formula, case, theory, remark, "excess energy per surface area (mean of both faces, relative to the crystal and free O2 at 0 K) [J/m²]", energy relative to the bulk monoclinic (P21/c) phase and free O2 at 0 K [meV per cation], "energy change from the bare film (per O added as a peroxide, taking up O2, negative if favorable) [eV]", magnitude of the difference between its faces' vacuum levels [eV]
"free-standing HfO₂ slab (parent phase: tetragonal P42/nmc, orientation: (101), cation layers: 5)", "indexed on a 3.6 × 3.6 × 5.2 Å cell, with 4 × (O added as a peroxide) on each face per 45 Å² cell", r²SCAN+rVV10, "not checked against measurements; the film left that phase as it relaxed, and what it became depends on the search", 2.136, 723.7, 0.404, 0.13